First-principles data

1. CuLaSSe2Sn (space group Cmcm): r2SCAN meta-GGA distance to the next valence band 0.04 eV
2. AlO4Rb2Tl (space group I-4): r2SCAN meta-GGA distance to the next valence band 0.05 eV